According to LAK ΔSCF on r²SCAN geometries, the nearest metal to an H on metal at interstitial H (charge -1) in amorphous Ga-Zn mixed oxide with a molar Ga-to-Zn ratio of 1:2 (remark: not checked against measurements; a learned potential made the glass; some sites include a lasting rearrangement of the glass; most sites probably have a lower form) has a scatter (1σ) of the core-level Ga 2p binding-energy shift (over 7 sites where that is Ga) of 0.21 eV and a scatter (1σ) of the core-level Zn 2p binding-energy shift (over 22 sites where that is Zn) of 0.26 eV.